Simulation summary

Within GGA-PBEsol, Ag3Br2I (P-6m2) is found to have a lowest optical-branch frequency at the BZ center (negative for an imaginary mode) of -26.39 cm-1.
Within MACE-MPA-0 (machine-learned potential), the Au-Cu-In compound AuCu3In2 (P-6m2) is found to have a lowest optical-branch frequency at the BZ center (negative for an imaginary mode) of -43.63 cm-1.
CdHgMg2Se4 (Pmm2) (+3% shear strain between [010] and [100]) was studied in PET-OMAD-S (machine-learned potential), where its lowest optical-branch frequency at the BZ center (negative for an imaginary mode) equals 24.99 cm-1.
Within GGA-PBEsol, the Pd-Ni compound PdNi (Pmmn) is found to have a lowest optical-branch frequency at the BZ center (negative for an imaginary mode) of 118.4 cm-1.
Within PET-OMat-S (machine-learned potential), GaY2BN4 (P3m1) is found to have a lowest optical-branch frequency at the BZ center (negative for an imaginary mode) of -361.2 cm-1.
InAlNSb (P3m1) was studied in GGA-PBE, where its lowest optical-branch frequency at the BZ center (negative for an imaginary mode) equals 61.57 cm-1.
Within MACE-MPA-0 (machine-learned potential), ordered Si0.5Ge0.5 (Pmma) ((100) biaxial strain, ε = -1.2%) is found to have a lowest optical-branch frequency at the BZ center (negative for an imaginary mode) of 106.9 cm-1.
cubic diamond (C) ((111) biaxial strain, ε = -1%) was studied in PET-OMat-S (machine-learned potential), where its lowest optical-branch frequency at the BZ center (negative for an imaginary mode) equals 1250 cm-1.